DFT results

Pd_5 on hydroxylated monoclinic HfO2(-111) (2.3 terminal, 2.3 bridging OH per nm²), lowest-lying isomer found, unreacted with the support
functional: r²SCAN+rVV10
remark: this method missed its lab check; may include a change of the surface itself
E_(N−1) + E1 − EN (adsorbed clusters and isolated adatom): 0.32 eV

4-atom iron cluster on the (0001) surface of titanium, lowest-lying isomer found, unreacted with the support
functional: PBEsol
remark: the same calculation in r2SCAN+rVV10 missed its lab check; includes a change of the slab's own moment; rests on an intact structure that is metastable against reacting with the surface; the program warned about an electronic state; the slab's magnetism may be an artefact; its magnetic state differs between methods
E_(N−1) + E1 − EN (adsorbed clusters and isolated adatom): 0.17 eV

a 4-atom In cluster on TiN(111), with a full layer of F in the places of the next N, lowest form found, unreacted with the surface
functional: r²SCAN+rVV10
remark: this method missed its lab check; a larger cell may hold a lower, longer shape; an idealized termination
E_(N−1) + E1 − EN (adsorbed clusters and isolated adatom): 1.30 eV

supported Mo_4 cluster on bare β-phase Si3N4(0001), lowest-lying isomer found, unreacted with the support
functional: PBEsol
remark: the same calculation in r2SCAN+rVV10 missed its lab check; an atom lies within the surface; includes a change of depth between the clusters; the intact adatom is only metastable; the surface is metastable, as it has a lower form
E_(N−1) + E1 − EN (adsorbed clusters and isolated adatom): 0.12 eV

3-atom Pd nanocluster on a single-layer 1T-HfS2 nanosheet, lowest-lying isomer found, unreacted with the support
functional: PBEsol
remark: the same calculation in r2SCAN+rVV10 missed its lab check; rests on an intact structure that is metastable against reacting with the surface
E_(N−1) + E1 − EN (adsorbed clusters and isolated adatom): -0.01 eV

a 6-atom Nb cluster on bare CoSi2(111), ending in a Si-Co-Si trilayer, lowest form found, unreacted with the surface
functional: RPBE
remark: the same calculation in r2SCAN+rVV10 missed its lab check; a larger cell may hold a lower, longer shape; rests on an intact structure that is metastable against reacting with the surface
E_(N−1) + E1 − EN (adsorbed clusters and isolated adatom): -0.71 eV
energy required to break up into separate 4- and 2-atom clusters on the surface: 0.38 eV
energy required to break up into separate 3- and 3-atom clusters on the surface: -0.67 eV

6-atom rhenium cluster on the (0001) surface of cobalt, lowest-lying isomer found, unreacted with the support
functional: r²SCAN+rVV10
remark: this method missed its lab check; a larger cell may hold a lower, longer shape; the program warned about an electronic state
E_(N−1) + E1 − EN (adsorbed clusters and isolated adatom): 2.59 eV

ZnO(10-10)-supported Mn_5 (clean surface, wurtzite phase), lowest-lying isomer found, unreacted with the support
functional: r²SCAN+rVV10
remark: this method missed its lab check; the intact adatom is only metastable; rests on an intact structure that is metastable against reacting with the surface; the flat form isn't level
E_(N−1) + E1 − EN (adsorbed clusters and isolated adatom): 0.39 eV